Computed values

[PBEsol on HSE06 geometries] sapphire (Al₂O₃), H–Zn defect pair (Hᵢ–Zn_Al), charge +1, spin 1/2, about C1 symmetry, nucleus: Al with 6 O at 1.82 to 1.98 Å, 1.89 Å from the atom with the most spin (remark: the isotropic part lacks core polarization): isotropic ²⁷Al HFCC = -16.7 MHz, axial part b of the aluminum-27 hyperfine interaction (A∥ = A_iso + 2b) = 0.52 MHz